DFT results

## Ni2Pt5Co2Fe(110) [P4/mmm], film 7.6 angstroms in thickness
BEEF-vdW results
net spin moment: 1.0 μ_B/atom

## NiPt2CoFe6 [P4mm]
DFT (LDA) results
net spin moment: 1.9 μ_B/atom

## Fe3Pt4In [Pmmm]
OFR2 results
net spin moment: 1.3 μ_B/atom

## Co3Ti2Sc [P4/mmm]
OFR2 results
net spin moment: 0.3 μ_B/atom

## Co2Mn(010) [Cmcm], film 19.0 angstroms in thickness
DFT-PBEsol results
remark: doubtful
net spin moment: 0.3 μ_B/atom

## Fe3CrTa2 [R-3m]
AM05 results
net spin moment: 0.2 μ_B/atom

## MnNaCl3 [R-3]
SCAN results
net spin moment: 1.0 μ_B/atom

## Mn2MgCl6 [C2/m], sheet, thickness 1 layer
vdW-DF2 results
remark: not the ground state
net spin moment: 1.1 μ_B/atom